First-principles data

[PBEsol] TiO2(B) (space group C2/m), (001) surface, 12.5 Å film: electron affinity = 4.44 eV [measured: TiO2 (rutile, P42/mnm): electron affinity = 4 eV]
[LDA] monoclinic TiZrO4 (space group Pc) (remark: doubtful: it includes the strain energy of another functional's geometry): ΔEf = -3.61 eV atom⁻¹ [measured: TiZrO4 (Pbcn): formation enthalpy = -2024.1 kJ/mol (298 K)]
[PET-OMat-S (machine-learned potential)] hexagonal ScInS3 (space group P63/mmc): ΔEf = -1.10 eV atom⁻¹
[LDA] CdZn5S3Te3 (space group P3m1), neutral Zn vacancy (site 5 of 5), 36-atom cell: avg. 1NN radial relaxation around the defect (+ outward, − inward) = 0.148 angstrom, maximum change in position of a host atom = 0.921 angstrom